Calculations on LiSr4Ta2NbO12 (space group I4/mmm) with DFT (PBEsol) (remark: doubtful) yield a reciprocal of the direction-averaged inverse hole effective mass of 1.255 m_e.
Calculations on the YAgSe2 (001) surface (space group No. 113) (slab thickness = 4.3 Å) with DFT (r2SCAN) yield a surface energy per unit area of 0.3 J/m2.
With vdW-DF2, we obtain for the (100) surface of WTi3Mo2C6 (space group C2/m) (9.2 Å film) a density of states N(E) averaged over approximately EF ± 0.2 eV of 0.439 states/eV per atom.
Calculations on the SnN2 (001) surface (space group No. 205) (slab thickness = 10.2 Å) with HSE12s yield an ionisation energy of 4.5 eV.
Calculations on the (100) surface of CaTaIr (space group P4/nmm) (8.9 Å film) with DFT (r2SCAN) yield a density of states N(E) averaged over approximately EF ± 0.2 eV of 1.043 states/eV per atom.
With DFT (r2SCAN), we obtain for Ag substituting for Ni (site 1 of 4) in NbNi9Si2 (space group P4/mmm) (1 in 36) a length of lattice vector a of 3.585 Å, a c-axis lattice parameter of 10.38 Å, an average nearest-neighbor distance at the 12-coordinate dopant site of 2.611 Å and a ΔV_atom/V_atom of 1.422 %.
With CAM-B3LYP, we obtain for palmierite-type strontium orthovanadate a calculated band gap Eg of 8.6 eV. Experiment gives it an optical gap of 3.85 eV (rhombohedral, fundamental absorption boundary, optical absorption).
With DFT (PBEsol), we obtain for a neutral Ti interstitial in ZrTiCSe (space group No. 186) (32-atom supercell, elemental reference states) a defect formation enthalpy ΔHf of 4.5 eV.
Calculations on a substitutional Pt impurity at the Au site in Zr4AuSnC2 (space group No. 187) (1 out of 4) with DFT (PBEsol) yield a substitutional energy of -0.4 eV.
Calculations on CsRb3C4O4 (space group No. 38) with DFT (PBEsol) yield an atomic volume of 19 Å³/atom.
Calculations on MnRu5Al10 (space group No. 107) with PET-OMat-S (machine-learned potential) yield a G_VRH of 91.21 GPa, a Young's modulus (Voigt–Reuss–Hill average) of 230.5 GPa, a maximum zone-centre phonon frequency ω_max of the modelled cell of 420.2 cm^-1, an energy of mixing ΔE_mix (reference states: Mn3Al5 and Ru3Al5, both in space group P4/mmm) of 6.813 meV atom⁻¹, a Hill-averaged Poisson ratio of 0.264 and a longitudinal acoustic velocity (polycrystalline average) of 6.764 km s⁻¹.
With DFT (PBEsol), we obtain for a neutral Br monovacancy (next to 8 Br, 2 La, 1 Na and 1 Sr) in NaSrLaBr6 (space group No. 143) (27-atom supercell, elemental reference states) a defect formation enthalpy ΔHf of 3.6 eV.
Calculations on Sr3YAu4Al4 (space group No. 6) with MACE-MPA-0 (machine-learned potential) yield a speed of sound (shear waves, polycrystal) of 1.739 km s⁻¹ and a Debye temperature derived from elastic moduli of 202.7 K.
With rVV10, we obtain for a neutral Te monovacancy (site 4 of 6) in Mo2STe3 (space group No. 156) (36-atom supercell, elemental reference states) a defect formation enthalpy ΔHf of 2.2 eV.
Calculations on the D1a WNi4 (101) surface (slab thickness = 11.9 Å) with DFT (PBEsol) yield a density of states N(E) averaged over approximately EF ± 0.2 eV of 0.904 states/eV per atom.
With r2SCAN+SOC, we obtain for the Zr2AlSi2 (100) surface (space group No. 71) (slab thickness = 3.9 Å) a WF of 4.5 eV.
Calculations on the NaLiTe (100) surface (space group No. 129) (slab thickness = 6.7 Å) with DFT (PBEsol) yield an electron affinity of 3.0 eV.
With hybrid DFT (HSE06), we obtain for Co2PdAl3 (space group No. 123) a density of states N(E) averaged over approximately EF ± 0.2 eV of 0.156 states/eV per atom.
With rev-vdW-DF2, we obtain for a substitutional Si impurity at the Ir site in iridium pernitride (space group No. 14) (1 out of 12) (remark: doubtful: it includes the strain energy of another functional's geometry) a substitutional energy of -1.4 eV.
Calculations on the zinc metatitanate (010) surface (space group No. 2) (slab thickness = 9.7 Å) with DFT (PBEsol) yield an ionisation energy of 7.2 eV.
With hybrid DFT (HSE06), we obtain for the (100) surface of Nb6VPt (space group I4/mmm) (4.6 Å film) a WF of 4.3 eV.
Calculations on a substitutional Al impurity at the Ge site in Mg2Cu3Ge (space group No. 166) (1 out of 4) with TM (remark: doubtful: it includes the strain energy of another functional's geometry) yield a substitutional energy of -0.1 eV.
Calculations on WPtCu (space group No. 129) with DFT (PBEsol) yield a bulk modulus of 249 GPa.
Calculations on a substitutional La impurity at the Ti site in titanium trisulfide (space group No. 11) (1 out of 8) with DFT (PBEsol) yield a net spin magnetisation per cell of 0.964 μB and a highest spin moment of any atom of 0.104 μB.
Calculations on a substitutional Sr impurity at the K site (site 2 of 2) in K2CaHfSe4 (space group No. 10) (1 out of 8) with DFT (r2SCAN) yield a length of lattice vector a of 7.249 Å, a cell parameter along the b axis of 4.075 Å, a c-axis lattice parameter of 7.788 Å, an average nearest-neighbor distance at the 6-coordinate dopant site of 3.103 Å and a ΔV_atom/V_atom of -1.086 %.
With rev-vdW-DF2, we obtain for a 2D sheet of Ge2AlTaO6 (space group No. 146) (2 layers thick) (remark: doubtful) an electron affinity of 3.2 eV.
With r2SCAN+D3(BJ), we obtain for a neutral In vacancy (next to 3 N) in In5N2PAs2 (space group Imm2) (30-atom cell) a density of states N(E) averaged over approximately EF ± 0.4 eV of 0.327 states/eV per atom.
With DFT (PBEsol), we obtain for NpH2 (space group Fm-3m) (remark: not the ground state) a length of lattice vector a of 5.144 Å, a density ρ of 11.66 g/cm³, an average nearest-neighbor distance ⟨dNN⟩ of 2.228 Å and a smallest interatomic separation of 2.228 Å. Experiment gives it a = 5.348 Å (cubic, 300 K) and a density of 10.41 g/cm³ (fluorite).
With DFT (PBEsol), we obtain for Cs2PtF4Cl2 (space group No. 139) a calculated band gap Eg of 2.0 eV.
Calculations on the (10-11) surface of Ti2Se3 (space group R-3c) (7.8 Å film) with optPBE-vdW yield an ionisation energy of 5.0 eV.
With hybrid DFT (HSE06), we obtain for the Zn3SeTe2 (10-10) surface (space group No. 186) (slab thickness = 7.2 Å) an electron affinity of 3.3 eV.
Calculations on a substitutional Ca impurity at the La site in La3TiBi5 (space group No. 193) (1 out of 12) with DFT (r2SCAN) yield a density of states N(E) averaged over approximately EF ± 0.4 eV of 0.345 states/eV per atom.